Simulation summary

According to PBEsol on HSE06 geometries, V_Si-H_i in α-quartz SiO2 (charge -2, spin 1/2, about C1 symmetry, nucleus: O with 1 H at 1.40 Å and 1 Si at 1.55 Å, 2.77 Å from the atom with the most spin) has an isotropic ¹⁷O hyperfine coupling a of -6.11 MHz, an axial ¹⁷O hyperfine coupling b (A∥ = a + 2b) of -7.66 MHz, a quadrupole coupling eQVzz/h of ¹⁷O of -2.43 MHz and a net spin on the atom (in its Voronoi cell) of 0.048 electrons. According to r2SCAN+rVV10, Zr_Hf at the 180° domain wall on (010) in polar orthorhombic Hf0.5Zr0.5O2 (space group Pca2_1) (with the tetragonal pattern kept and the polar layers in register, cations ordered in planes that alternate along c, at -2% biaxial strain across the polar axis, charge 0, defect at (0, 0, 0) of the non-polar parent's cell, one defect per 53 Å² of wall, wall moving with oxygen staying in its cation tetrahedron) (remark: not checked against measurements; corrected for a drift in the clean cell's energy) has a barrier for the wall to step through the defect (easier direction) of 0.116 eV, a barrier for the wall to step through the defect (harder direction) of 0.167 eV, a highest overall climb for the wall to pass the defect (easier direction) of 0.192 eV and a highest overall climb for the wall to pass the defect (harder direction) of 0.202 eV. According to binary-encounter-Bethe (BEB) theory on Hartree-Fock orbitals with an ωB97M-V threshold, gaseous GeCl(OMe) (name: chloro(methoxo)germanium) (remark: not checked against measurements) has a total electron-impact ionization cross section at 100 eV of 10.1 Å², a total electron-impact ionization cross section at 200 eV of 8.00 Å², a total electron-impact ionization cross section at 500 eV of 4.67 Å² and a total electron-impact ionization cross section at 1000 eV of 2.82 Å². According to rev-vdW-DF2//r2SCAN+rVV10, the removal of one surface atom as IrCl3(g) on Ir(111), with a quarter layer of O in fcc hollows (2×2), after adsorbing 15.7 Cl per nm² (1.02 nm² cell) (remark: not checked against measurements; a rebuilt layer, which a real surface needn't reach; an upper bound; r2SCAN+rVV10's magnetism here may be an artefact) has a removal energy (at the easiest site found, with any ligands taken from the surface) of 2.67 eV. According to RPBE//rev-vdW-DF2, the reaction 7 NiSi2(s) + Ni(CH2CHCH2)2(g) → 8 NiSi(s) + 6 SiC(s) + 5 H2(g) (remark: this method missed its lab check, putting depositions too far uphill) has an electronic reaction energy of -2.98 eV, a reaction free energy with each gas at 1 bar (200 °C) of -5.55 eV, a reaction free energy with each gas at 1 bar (300 °C) of -5.88 eV and a reaction free energy with each gas at 1 bar (400 °C) of -6.22 eV. According to rev-vdW-DF2, P2 Sc3 (space group #62) has a volume of 18.6 Å³ per atom. At the harmonic transition-state theory on rev-vdW-DF2 level, WO2I* → WOI* + O* on W(110) (remark: this method missed its lab check on barriers; the saddle has no imaginary mode on a rigid slab) shows a log10 of the forward rate constant in s⁻¹ (200 °C) of 8.5, a log10 of the forward rate constant in s⁻¹ (300 °C) of 9.2, a log10 of the forward rate constant in s⁻¹ (400 °C) of 9.7 and a log10 of the backward rate constant in s⁻¹ (300 °C, per site at unit coverages) of 0.5. At the DFT-r2SCAN level, an O atom (neighbours In at 2.09 Å (which has 6 O), In at 2.15 Å (5 O), In at 2.17 Å (5 O), In at 2.22 Å (6 O)) in amorphous-phase In2O3 (defect-free, quenched sample 4) (remark: not checked against measurements; a learned potential made the glass) shows an initial-state O 1s binding-energy shift (relative to its element's mean in the defect-free film) of 0.03 eV.